We ran PBEsol on cubic Ba<sub>4</sub>LiO<sub>12</sub>Ru<sub>3</sub> (No. 229) (remark: not the ground state) and found that its unit-cell parameter a is 7.959 Å.
We ran r2SCAN on a neutral O interstitial in orthorhombic Pt<sub>5</sub>Zn<sub>6</sub> (No. 71) (Zn-rich case, periodic cell with 33 atoms) and found that its defect formation enthalpy ΔH<sub>f</sub> is -0.37 eV.
When a neutral O vacancy in Ti3InO (Cmcm) (30-atom cell) is calculated with PBEsol, the electronic DOS in a window of about ±0.4 eV centered on the Fermi energy is 0.785 states/eV per atom.
We ran HSE06 on a Pb atom occupying an In lattice site (12-fold site) in tetragonal CaIn<sub>5</sub>Zn (No. 123) (substitution level 1/20) and found that its electronic DOS in a window of about ±0.4 eV centered on the Fermi energy is 0.356 states/eV per atom.
We ran r2SCAN+rVV10 on a neutral Se monovacancy (site 3 of 9) in trigonal Pt<sub>3</sub>SSe<sub>9</sub>Sn<sub>2</sub> (No. 156) (45-atom supercell, referenced to the pure elements) (remark: doubtful: it includes the strain energy of another functional's geometry) and found that its defect formation enthalpy ΔH<sub>f</sub> is 2.24 eV.
We ran LDA on a neutral S vacancy (site 5 of 7) in TaW3S7Te (P1) (24-atom cell) and found that its electronic DOS in a window of about ±0.4 eV centered on the Fermi energy is 0.307 states/eV per atom.
When a Cl atom occupying an O lattice site in cubic OY<sub>4</sub> (No. 221) (substitution level 1/8) is calculated with r2SCAN, the electronic DOS in a window of about ±0.4 eV centered on the Fermi energy is 1.177 states/eV per atom.
When hexagonal CuPtSn<sub>2</sub>Zn<sub>3</sub> (No. 194) is calculated with HSE06, the electronic DOS in a window of about ±0.4 eV centered on the Fermi energy is 0.215 states/eV per atom.